Simulation summary

According to GGA-PBEsol, HfMoN2 (space group P-6m2, hexagonal) (at the lattice parameters of HfZrN2) has a DOS within ~0.2 eV of EF of 0.680 states/eV per atom.
According to GGA-PBE, Ti4Co5Ni (space group P4/mmm) (remark: doubtful) has a DOS within ~0.2 eV of EF of 1.085 states/eV per atom and a maximum site-projected spin moment of 0.982 μB.
According to GGA-PBE, Nb2CO (space group R-3m) (+1% uniaxial strain along [1-100]) has a DOS within ~0.2 eV of EF of 0.293 states/eV per atom and a mean Fermi velocity ⟨vF⟩ of 7.307 10⁵ m/s.
At the GGA-PBE level, Sr2TiMnO6 (space group P4/mmm, tetragonal) ((001) plane strained biaxially by -1.6%) (remark: not the ground state; doubtful) shows a DOS within ~0.2 eV of EF of 0.069 states/eV per atom and a spin polarization near EF of 75.92 %.
At the GGA-PBE level, PdAgSn2Al2 (space group P-6m2, hexagonal) shows a DOS within ~0.2 eV of EF of 0.337 states/eV per atom.
According to GGA-PBE, PdNiGeSi (space group Pmn21, orthorhombic) (+0.75% shear deformation between [100] and [010]) has a DOS within ~0.2 eV of EF of 0.279 states/eV per atom, a strain energy per atom of 0.207 meV per atom and a tangential stress of 0.621 GPa.
According to r²SCAN, Sn2GeAl5 (space group P3m1, trigonal) has a DOS within ~0.2 eV of EF of 0.376 states/eV per atom.
At the revPBE level, Bi2IrMnO6 (space group P4mm, tetragonal) shows a DOS within ~0.2 eV of EF of 0.363 states/eV per atom, a spin polarization near EF of 22.22 % and a maximum site-projected spin moment of 3.446 μB.